Computed values

Crystal, Case, Theory, Remark, Areal density of contacts from the film's Hf to the electrode's W [per nm²], Shortest length of contacts from the film's Hf to the electrode's W [Å], Mean length of contacts from the film's Hf to the electrode's W [Å]
zero-bias MIM junction of FE Hf0.5Zr0.5O2(001) (Pca2_1) with W(110) on both sides, "8 cation planes thick, ordered alloy, bcc W strained to fit the film, abrupt single-domain model, polarization counted from cubic fluorite, with W in place of all the outermost cations and 1 O added for each outermost cation at its top interface, polarized away from the top interface, at the interface that the polarization points toward", r2SCAN+rVV10, not checked against measurements; the film became distorted at an interface, 15.1, 2.87, 3.32